DFT results

We ran N12 on Pt₃Ta₂S₂Se₈ (C2/m) (remark: doubtful: it includes the strain energy of another functional's geometry) and found that its formation enthalpy is -0.47 eV atom⁻¹. We ran AM05 on Sr2Au4ZnAl3 (P-4m2) and found that its formation enthalpy is -0.57 eV atom⁻¹. When PdAg₅Sc₂In₄ (I4mm) is calculated with vdW-DF-cx (remark: doubtful: it includes the strain energy of another functional's geometry), the formation enthalpy is -0.23 eV atom⁻¹. When Pt5Cu3 (R-3m) is calculated with BEEF-vdW, the formation enthalpy is -0.14 eV atom⁻¹. When Sn₂Ge₃SiC₂ (Pm) is calculated with DFT-HSE06 (remark: doubtful: it includes the strain energy of another functional's geometry), the formation enthalpy is 0.65 eV atom⁻¹. We ran DFT (LDA) on MgRhSi2 (Cmcm) (remark: doubtful: it includes the strain energy of another functional's geometry) and found that its formation enthalpy is -0.58 eV atom⁻¹. When Zn₃Hg₂S₃Te₂ (Cm) is calculated with DFT-PBEsol, the formation enthalpy is -0.41 eV atom⁻¹. We ran DFT-r2SCAN on Zn₂RhTi₃ (P4mm) and found that its formation enthalpy is -0.42 eV atom⁻¹. We ran DFT-PBEsol on ScInAl (P-6m2) and found that its formation enthalpy is -0.39 eV atom⁻¹. We ran DFT-PBEsol on LuNa₃Cl₆ (R-3) and found that its formation enthalpy is -2.03 eV atom⁻¹. When Ga₃InK₄S₈ (P1) is calculated with MACE-MPA-0 (machine-learned potential), the formation enthalpy is -0.98 eV atom⁻¹. When GaAl₃As₃Sb (Cm) is calculated with DFT-HSE06, the formation enthalpy is -0.48 eV atom⁻¹.